Crystal & System & Functional & Formation energy (charge -3, Fermi level at VBM) [eV] \\
\hline
luzonite-type InGa$_{3}$As$_{4}$ & arsenic vacancy (V$_{As}$), under the most favorable growth conditions for the defect & r²SCAN+rVV10 with HSE06 band edges & 5.18 \\